Calculated properties

NiAl [Pm-3m], Ru migration by the vacancy mechanism, starting from Ru on Al's site and a vacancy of Al, whose lowest pair has Ru moved to Ni's site by DFT (r2SCAN) (remark: this method missed its lab check; a lower, disordered structure isn't counted; an upper bound) -> diffusion activation energy at constant vacancy concentration 1.94 eV
trigonal ditantalum nitride [P-31m], zirconium diffusing by the vacancy mechanism, on the Ta sublattice, in a pair with one Ta vacancy by PBEsol on r²SCAN geometries (remark: the same calculation in r2SCAN missed its lab check) -> diffusion activation energy at constant vacancy concentration 3.63 eV
Ru2Al3 [I4/mmm], Cu migration by the vacancy mechanism, on Al's site, paired with a vacancy of Al by DFT (r2SCAN) (remark: this method missed its lab check; an upper bound) -> diffusion activation energy at constant vacancy concentration 0.91 eV
trigonal Ni<sub>2</sub>Al<sub>3</sub> [P-3m1], gold diffusing by the vacancy mechanism, on the Al sublattice, in a pair with one Al vacancy by optB86b-vdW on r²SCAN geometries (remark: the same calculation in r2SCAN missed its lab check) -> diffusion activation energy at constant vacancy concentration 0.77 eV
hexagonal palladium silicide [P-62m], lithium diffusing by the vacancy mechanism, on the Pd sublattice, in a pair with one Pd vacancy by RPBE on r²SCAN geometries (remark: the same calculation in r2SCAN missed its lab check; the whole cell distorts, so it may depend on the cell's size) -> diffusion activation energy at constant vacancy concentration 1.03 eV
orthorhombic dimolybdenum carbide [Pbcn], sodium diffusing by the vacancy mechanism, Mo-site substitution plus Mo vacancy, a < c < b cell convention by PBEsol on r²SCAN geometries (remark: the same calculation in r2SCAN missed its lab check) -> diffusion activation energy at constant vacancy concentration 2.76 eV
cubic trinickel silicide [Pm-3m], aluminum diffusing by the vacancy mechanism, on the Ni sublattice, in a pair with one Ni vacancy by RPBE on r²SCAN geometries (remark: the same calculation in r2SCAN missed its lab check; an upper bound) -> diffusion activation energy at constant vacancy concentration 0.78 eV
trigonal tungsten semicarbide [P-31m], iridium diffusing by the vacancy mechanism, on the W sublattice, in a pair with one W vacancy by DFT (r2SCAN) (remark: this method missed its lab check) -> diffusion activation energy at constant vacancy concentration 2.50 eV
cubic hafnium monocarbide [Fm-3m], magnesium diffusing by the vacancy mechanism, on the Hf sublattice, in a pair with one Hf vacancy by optB86b-vdW on r²SCAN geometries (remark: the same calculation in r2SCAN missed its lab check; a lower path may be missing) -> diffusion activation energy at constant vacancy concentration 3.37 eV
hexagonal molybdenum monocarbide [P-6m2], cadmium diffusing by the vacancy mechanism, on the C sublattice, in a pair with one C vacancy by RPBE on r²SCAN geometries (remark: the same calculation in r2SCAN missed its lab check; an upper bound) -> diffusion activation energy at constant vacancy concentration 1.78 eV
TiAl3 [I4/mmm], V migration by the vacancy mechanism, starting from V on Al's site and a vacancy of Al, whose lowest pair has V moved to Ti's site by RPBE on r²SCAN geometries (remark: the same calculation in r2SCAN missed its lab check; a lower, disordered structure isn't counted; an upper bound) -> diffusion activation energy at constant vacancy concentration 0.96 eV
ScAl [Pm-3m], Ge migration by the vacancy mechanism, starting from Ge on Sc's site and a vacancy of Sc, whose lowest pair has Ge moved to Al's site by optB86b-vdW on r²SCAN geometries (remark: the same calculation in r2SCAN missed its lab check; an upper bound) -> diffusion activation energy at constant vacancy concentration 0.73 eV
hexagonal titanium diboride [P6/mmm], rhodium diffusing by the vacancy mechanism, on the Ti sublattice, in a pair with one Ti vacancy by RPBE on r²SCAN geometries (remark: the same calculation in r2SCAN missed its lab check; may not be converged with the cell's size) -> diffusion activation energy at constant vacancy concentration 4.59 eV
hexagonal Ta<sub>2</sub>AlC [P6<sub>3</sub>/mmc], lithium diffusing by the vacancy mechanism, on the Al sublattice, in a pair with one Al vacancy by DFT (r2SCAN) (remark: this method missed its lab check) -> diffusion activation energy at constant vacancy concentration 1.01 eV
MoN [Pnma], Fe migration by the vacancy mechanism, on Mo's site, paired with a vacancy of Mo, axes b < c < a by PBEsol on r²SCAN geometries (remark: the same calculation in r2SCAN missed its lab check; the perfect host can distort, which makes this less sure) -> diffusion activation energy at constant vacancy concentration 2.44 eV
hexagonal niobium disilicide [P6<sub>2</sub>22], bismuth diffusing by the vacancy mechanism, on the Si sublattice, in a pair with one Si vacancy by optB86b-vdW on r²SCAN geometries (remark: the same calculation in r2SCAN missed its lab check) -> diffusion activation energy at constant vacancy concentration 0.40 eV
Nb2N [P-31m], La migration by the vacancy mechanism, on Nb's site, paired with a vacancy of Nb by RPBE on r²SCAN geometries (remark: the same calculation in r2SCAN missed its lab check) -> diffusion activation energy at constant vacancy concentration 2.69 eV
cubic hafnium mononitride [Fm-3m], tin diffusing by the vacancy mechanism, on the N sublattice, in a pair with one N vacancy by optB86b-vdW on r²SCAN geometries (remark: the same calculation in r2SCAN missed its lab check) -> diffusion activation energy at constant vacancy concentration 2.83 eV
hexagonal titanium silicocarbide [P6<sub>3</sub>/mmc], magnesium diffusing by the vacancy mechanism, on the Si sublattice, in a pair with one Si vacancy by PBEsol on r²SCAN geometries (remark: the same calculation in r2SCAN missed its lab check) -> diffusion activation energy at constant vacancy concentration 1.13 eV
hexagonal vanadium aluminum carbide [P6<sub>3</sub>/mmc], lanthanum diffusing by the vacancy mechanism, on the Al sublattice, in a pair with one Al vacancy by optB86b-vdW on r²SCAN geometries (remark: the same calculation in r2SCAN missed its lab check; may not be converged with the cell's size) -> diffusion activation energy at constant vacancy concentration -0.02 eV
cubic zirconium monocarbide [Fm-3m], nickel diffusing by the vacancy mechanism, on the C sublattice, in a pair with one C vacancy by DFT (r2SCAN) (remark: this method missed its lab check) -> diffusion activation energy at constant vacancy concentration 2.54 eV
tetragonal molybdenum disilicide [I4/mmm], hafnium diffusing by the vacancy mechanism, on the Mo sublattice, in a pair with one Mo vacancy by RPBE on r²SCAN geometries (remark: the same calculation in r2SCAN missed its lab check; may not be converged with the cell's size; an upper bound) -> diffusion activation energy at constant vacancy concentration 5.59 eV
cubic ruthenium aluminide [Pm-3m], cadmium diffusing by the vacancy mechanism, on the Ru sublattice, in a pair with one Ru vacancy by RPBE on r²SCAN geometries (remark: the same calculation in r2SCAN missed its lab check; an upper bound) -> diffusion activation energy at constant vacancy concentration 2.01 eV
hexagonal vanadium mononitride [P-6m2], platinum diffusing by the vacancy mechanism, substituting for V, as a complex with a vacant V site by DFT (r2SCAN) (remark: this method missed its lab check; a structure wasn't relaxed in its final electronic state) -> diffusion activation energy at constant vacancy concentration 1.89 eV
cubic rhodium aluminide [Pm-3m], copper diffusing by the vacancy mechanism, on the Rh sublattice, in a pair with one Rh vacancy by optB86b-vdW on r²SCAN geometries (remark: the same calculation in r2SCAN missed its lab check; an upper bound) -> diffusion activation energy at constant vacancy concentration 3.22 eV